r2SCAN meta-GGA run on Ca3Ga2N4 (C2/c) finished: bulk modulus = 117 GPa